First-principles data

crystal	symmetry	functional	magnetization M [μB/atom]
MgAuAl2	Cmcm	r²SCAN	0.00
Ni2IrO4	Immm	r2SCAN+U	0.00